H-covered Si(111) with one adatom bound to each topmost Si, etch step (*Si)SiH2Cl + HCl(g) → *SiH + SiH2Cl2(g) (HCl breaking the last Si-Si back bond), 1.15 nm² cell | rev-vdW-DF2//r²SCAN+rVV10 (remark: not checked against measurements) | reactant adsorption energy (negative if bound) -0.22 eV | overall reaction energy (isolated reactants to isolated products) -0.54 eV | energy of the adsorbed products relative to the separated reactants -0.76 eV | E<sub>des</sub> of the gaseous product 0.23 eV
2×1 reconstruction of the clean Si(001) surface, reaction C2H2(g) → C2H2* (addition to dangling bonds; one C atom bonds to each site) at the two atoms of one dimer (bare Ge and bare Ge), 2.36 nm² cell | r²SCAN+rVV10 (remark: not checked against measurements) | adsorption energy before reaction (negative if bound) -0.62 eV | E<sub>rxn</sub> (product vs. separated reactants) -2.02 eV
GaAs(110) passivated with OH on Ga and H on As, one on each top-layer atom, reaction O-H* + SiMe3(NMe2) → O-SiMe3* + HNMe2 (first ligand exchange), 1.35 nm² cell | RPBE//r²SCAN+rVV10 (remark: not checked against measurements) | adsorption energy before reaction (negative if bound) 0.21 eV | reaction energy ΔE, separated reactants → separated products -0.52 eV | reaction energy ΔE, separated reactants → adsorbed products (before desorption) -0.32 eV | desorption energy of the volatile product -0.19 eV
silanol-terminated SiO<sub>2</sub>(101) in the α-cristobalite structure, α<sub>OH</sub> = 4.9 OH/nm² (single silanols only), reaction Hf-O-H* + InMe3 → Hf-O-InMe2* + CH4 (next cycle's ligand exchange; following O-H* + HfCl4 → O-HfCl3* + HCl and then O-HfCl3* + H2O → O-HfCl2(OH)* + HCl and then O-HfCl2(OH)* + H2O → O-HfCl(OH)2* + HCl and then O-HfCl(OH)2* + H2O → O-Hf(OH)3* + HCl; the grafted Hf is bonded to one O and one OH of the surface), 1.63 nm² cell | RPBE//r²SCAN+rVV10 (remark: not checked against measurements) | adsorption energy before reaction (negative if bound) 0.15 eV | reaction energy ΔE, separated reactants → separated products -0.71 eV | energy of reaction from isolated reactants to isolated products, at the best site identified -1.14 eV | reaction energy ΔE, separated reactants → adsorbed products (before desorption) -0.66 eV | desorption energy of the volatile product -0.06 eV
otherwise H-covered 4H-SiC(000-1) with bilayer steps, reaction SiHCl(g) → SiHCl* (addition to dangling bonds; the Si atom bridges the two sites) at two neighbouring atoms of a step's edge (bare Si and bare Si), 2.62 nm² cell | rev-vdW-DF2//r²SCAN+rVV10 (remark: not checked against measurements; a structure isn't fully relaxed; its electronic state is in doubt; one of the step's bonds has already formed) | adsorption energy before reaction (negative if bound) -3.27 eV
hydroxylated monoclinic HfO2(-111), with 2.3 terminal OH and 2.3 bridging OH per nm², reaction O-H* + Si(nPr)(OMe)3 → O-Si(nPr)(OMe)2* + MeOH (first ligand exchange), 1.31 nm² cell | ωB97M-V//r²SCAN+rVV10 (remark: not checked against measurements) | adsorption energy before reaction (negative if bound) -2.34 eV | reaction energy ΔE, separated reactants → separated products -1.79 eV | energy of reaction from isolated reactants to isolated products, at the best site identified -2.08 eV | reaction energy ΔE, separated reactants → adsorbed products (before desorption) -3.01 eV | desorption energy of the volatile product 1.22 eV
β-Si<sub>3</sub>N<sub>4</sub>(0001) slab capped with 6.0 NH<sub>2</sub>/nm² and 6.0 NH/nm², etch step (*N)2HfF2 + H2O(g) → (*N)HfF2(OH) + *NH (H2O breaking the Hf-N back bond; once the site has reacted with 1 HF; Hf in place of the reacting Si atom; the site also has a dative bond to *NH; the site also has a dative bond to *NH2), 1.50 nm² cell | r²SCAN+rVV10 (remark: not checked against measurements) | reactant adsorption energy (negative if bound) -0.68 eV | energy of reaction (infinitely separated reactants to product) -1.01 eV
fluorinated beta-Ga<sub>2</sub>O<sub>3</sub>(010), 11.6 F/nm², ligand transfer F* + Hhfac → hfac* + HF, which hands hfac to a top Ga atom (originally bonded to 3 F and 2 O), 1.37 nm² cell | rev-vdW-DF2//r²SCAN+rVV10 (remark: not checked against measurements; the surface is metastable, as it has a lower form) | adsorption energy before reaction (negative if bound) -1.11 eV | overall reaction energy, separated reactants to separated products -0.28 eV | reaction energy before product desorption, relative to the separated reactants -1.00 eV | energy to desorb the gaseous product 0.72 eV | E<sub>rxn</sub> for the most stable form of the surface found, isolated reactants to isolated products -0.43 eV
Ge(001)-(2×1):Cl, reaction GeH4(g) + Cl* → H* + GeH3Cl(g) (exchange with a surface group; the two bonds swap partners) at a surface Ge atom, 2.56 nm² cell | HSE06-D3(BJ)//r²SCAN+rVV10 (remark: not checked against measurements) | adsorption energy before reaction (negative if bound) -0.18 eV | reaction energy ΔE, separated reactants → separated products 0.05 eV | reaction energy ΔE, separated reactants → adsorbed products (before desorption) -0.27 eV | desorption energy of the volatile product 0.31 eV
hydroxylated monoclinic ZrO2(-111), with 2.3 terminal OH, 2.3 bridging OH and 2.3 H2O per nm², reaction O-H* + SiMe3(NMe2) → O-SiMe3* + HNMe2 (first ligand exchange), 1.33 nm² cell | RPBE//r²SCAN+rVV10 (remark: not checked against measurements) | reactant adsorption energy (negative if bound) 0.49 eV | overall reaction energy ΔE (isolated reactants → isolated products) -0.16 eV | energy of reaction ΔE<sub>r</sub> at the most favourable site studied (reactants and products both separated) -0.23 eV | ΔE (separated reactants → adsorbed products, before desorption) 0.31 eV | energy of desorption of the volatile reaction product -0.47 eV
bare SrO-terminated tetragonal SrTiO<sub>3</sub>(001), etch step CH3F(g) → CH3 (on 1 O) + F (on 2 Sr) (CH3F breaking its C-F bond), 1.21 nm² cell | RPBE//r²SCAN+rVV10 (remark: not checked against measurements) | adsorption energy before reaction (negative if bound) -0.03 eV | product energy with respect to the separated reactants -1.34 eV